PET-MAD predicts that the tetragonal AcPt2Si2(112) surface [P4/nmm, #129] has a machine learning force field (MLFF) energy of nondissociative H2 adsorption at MLFF-relaxed geometries of -0.18 eV.